With r²SCAN+SOC, we obtain for hexagonal NbIr3 (P63/mmc) a calculated VBM–CBM gap of 0.0 eV.
With HSE, we obtain for RbNaMg2P2 (P4mm) a calculated VBM–CBM gap of 2.0 eV.
With B3PW91, we obtain for monoclinic Na2LaBiSe4 (P2/m) a calculated VBM–CBM gap of 2.5 eV.
With r²SCAN, we obtain for Na2AgScCl6 (R-3) a calculated VBM–CBM gap of 3.3 eV.
Calculations on tetragonal Pb4ZnS3Se2 (I4mm) with r²SCAN yield a calculated VBM–CBM gap of 0.6 eV.
With r²SCAN+D3(BJ)-ATM, we obtain for Sr2LaAgF8 (I4/mmm) a calculated VBM–CBM gap of 4.0 eV.
Calculations on tetragonal ordered AlAs0.4Sb0.6 (I-4m2) with HISS+SOC yield a calculated VBM–CBM gap of 1.7 eV.
With HSE, we obtain for tetragonal InGa2AlP4 (P-4m2) ((001) in-plane biaxial strain of +0.5%) a calculated VBM–CBM gap of 2.2 eV.
Calculations on tetragonal IrGe2 (I4/mcm) with HSE yield a calculated VBM–CBM gap of 0.0 eV.
Calculations on cubic Sr3AlO (Pm-3m) (in the Sr3InO lattice) with r²SCAN yield a calculated VBM–CBM gap of 0.0 eV.
With HSE, we obtain for trigonal In5AlP4As2 (P3m1) (in the Ga5AlP4As2 lattice) a calculated VBM–CBM gap of 0.7 eV.
Calculations on Mg2SnPbS2Se2 (Cm) with PBE0-1/3 yield a calculated VBM–CBM gap of 2.5 eV.
With HSE, we obtain for monoclinic KCN (Cc) a calculated VBM–CBM gap of 7.1 eV.
With r²SCAN+D3(BJ), we obtain for monoclinic SnBrI3 (P21) a calculated VBM–CBM gap of 2.2 eV.
Calculations on trigonal Cd3Zn3S2Te4 (P3m1) (sheared by +2.25% between the [1-100] and [0001] axes) with CAM-B3LYP yield a calculated VBM–CBM gap of 3.4 eV.
Calculations on tetragonal Au2Cu2TiS4 (I-42m) (in the Ag2Cu2TiS4 lattice) with GGA-PBEsol yield a calculated VBM–CBM gap of 0.8 eV.